First-principles data

monoclinic Cs3Co2F9 (C2/c) | r2SCAN+U | magnetic moment at the Co site: 3.06 μ_B
cubic Ba2HfSnO6 (Fm-3m) | r²SCAN | ratio of bulk to shear moduli (K/G): 1.61 | longitudinal elastic wave velocity (v_l): 6.27 km/s | shear sound velocity: 3.65 km/s | average sound speed v_avg: 4.05 km/s | T_D: 497 K | minimal lattice thermal conductivity (k_min): 1.3 W m-1 K-1
monoclinic Ca2MgMnSe4 (P2/m) | r²SCAN | modulus of rigidity: 35.8 GPa | E-modulus: 89.6 GPa | Poisson's ratio: 0.25 | mass density: 4.27 g cm⁻³ | bulk modulus of elasticity: 59.9 GPa | Ranganathan–Ostoja-Starzewski anisotropy index: 0.01
Sr2BiSb2 (Immm) | r2SCAN+rVV10 | volume-normalized absorption cross section of a small nanosphere in water (400–700 nm): 11 μm²/μm³ | volume-normalized absorption cross section of a small nanosphere in water (700–1350 nm): 3.9 μm²/μm³